First-principles data

r2SCAN+D3(BJ) run on Zr3TiS8 (R-3m), sheet, 3 layers finished: cleaving energy = 0.35 J/m2
r2SCAN+D3(BJ)-ATM+SOC run on LaHCl2 (R3m), sheet, 3 ML finished: cleaving energy = 0.18 J/m2
optPBE-vdW run on TiS2 (P63mc), sheet, 5 ML finished: cleaving energy = 0.36 J/m2
LDA run on ZrSe2 (P63mc), sheet, 3 ML finished: cleaving energy = 0.20 J/m2
rVV10 run on Bi3SbGa2Te9 (Cm), sheet, 2 ML finished: cleaving energy = 0.41 J/m2
r2SCAN+D3(BJ) run on Pt3SnS8 (P2/m), sheet, 3 ML finished: cleaving energy = 0.40 J/m2
rVV10 run on AlInSe3 (R3m), sheet, layer count 1 finished: cleaving energy = 0.37 J/m2
r2SCAN+D4 run on LuSbI6 (C2), sheet, 2 layers finished: cleaving energy = 0.14 J/m2